Computed values

P incorporated on the Al sublattice (P_Al) in wurtzite AlN (charge -3, spin 1/2, about C1 symmetry, nucleus: Al with 4 N at 1.86 to 1.96 Å and 1 P at 2.43 Å, 2.43 Å from the atom with the most spin) was studied in r2SCAN on HSE06 geometries (remark: this charge is never the stable one), where its ²⁷Al C_Q equals -5.25 MHz and its net unpaired spin inside the atomic Voronoi polyhedron equals 0.080 electrons.